Cs4K4TeSe3 (I4mm); PBEsol; transverse sound velocity vt of the polycrystalline aggregate 1.329 km s⁻¹; Debye characteristic temperature from elastic data 129.4 K
hexagonal Hf₃Zr₃GaSb₂ (P-62m); HSE06; calculated energy band gap 0.0 eV
orthorhombic Mg₂C₃ (100) surface (Pnnm), 13.2 Å film; r2SCAN; conduction band minimum below the vacuum level 3.4 eV
tetragonal Ba₂FeTaO₆ (P4/mmm); r2SCAN (remark: not the ground state); mean density of states in a window of roughly ±0.4 eV centred on EF 0.136 states/eV per atom; spin polarization near the Fermi level -64.31 %; maximum site-projected spin moment 3.928 Bohr magnetons
monoclinic NaNiO₂ (010) surface (P2₁/c), 7.5 Å film; PBEsol; mean density of states in a window of roughly ±0.2 eV centred on EF 0.395 states/eV per atom; spin polarization near the Fermi level 52.43 %; maximum site-projected spin moment 1.185 Bohr magnetons
trigonal SnSiBi₂Te₆ (P31m); rev-vdW-DF2; formation energy -0.1 eV/atom
rhombohedral CaGe₂P₂ (R-3m), point defect Sn_Ge, 1 in 14; LDA (remark: doubtful: it includes the strain energy of another functional's geometry); energy of substitution -0.1 eV
trigonal HfZrSSe₃ (P3m1), point defect I_S (next to 3 Zr), 1 in 6; MS-B86bl (remark: doubtful: the moment doesn't fit the electron count, so bands are partly filled on this k-mesh); net spin magnetic moment per cell 0.601 Bohr magnetons; maximum site-projected spin moment 0.112 Bohr magnetons